Compound  Space group  Case  Method  Remark  Result
CaLa<sub>5</sub>Au<sub>6</sub>  C2/m, monoclinic  -  LDA  -  DOS near E<sub>F</sub> (about ±0.4 eV) 0.870 states/eV per atom
CsAgRuBr<sub>3</sub>Cl<sub>3</sub>  P1, triclinic  -  PET-OMat-S (machine-learned potential)  -  bulk modulus B 10 GPa
Ca<sub>4</sub>Zr<sub>3</sub>TaN<sub>8</sub>  R-3m, rhombohedral  hafnium atom occupying a zirconium lattice site (Hf<sub>Zr</sub>), 1 in 6  HSE06  -  DOS near E<sub>F</sub> (about ±0.4 eV) 0.114 states/eV per atom
Rb<sub>5</sub>Cl<sub>4</sub>I(010) surface  C2/m, monoclinic  9.4 Å film  HSE06  -  computed minimum direct band gap 4.647 eV
Sc<sub>3</sub>Pt<sub>2</sub>In(101) surface  P4/mmm, tetragonal  9.4 Å film  r²SCAN+SOC  -  DOS near E<sub>F</sub> (about ±0.2 eV) 0.632 states/eV per atom
Cr<sub>2</sub>CoGe  F-43m, cubic  aluminum atom occupying a germanium lattice site (Al<sub>Ge</sub>), 1 in 8  PBEsol  doubtful  cell parameter a 5.694 Å; average distance from the impurity site to the 8 nearest atoms 2.474 Å; ΔV/V (per-atom volumes) 0.017 %
WSTe  F-43m, cubic  chlorine atom occupying a sulfur lattice site (Cl<sub>S</sub>), 1 in 16  r²SCAN+D3(BJ)-ATM  doubtful: the cells may differ in a second way, such as a distortion that only some of them made, so their differences needn't come from the stated change  DOS near E<sub>F</sub> (about ±0.4 eV) 0.610 states/eV per atom
L12 Pd3Sn  Pm-3m  (311) surface, 7.2 Å film  EV93  -  WF 3.92 eV
HfTaNb<sub>6</sub>  Amm2, orthorhombic  -  PET-OMat-S (machine-learned potential)  -  bulk modulus B 154 GPa
stannite Ag<sub>2</sub>ZnSnTe<sub>4</sub>  -  cadmium atom occupying a zinc lattice site (Cd<sub>Zn</sub>), 1 in 4  PBEsol  -  computed gap between the highest occupied and lowest unoccupied levels 0.000 eV
Mg<sub>2</sub>AgInS<sub>4</sub>  Cm, monoclinic  -  HSE06  -  computed minimum direct band gap 1.741 eV
BNbO<sub>4</sub>  F-43m, cubic  -  PBEsol  doubtful  reciprocal of the direction-averaged inverse hole effective mass 2.060 m_0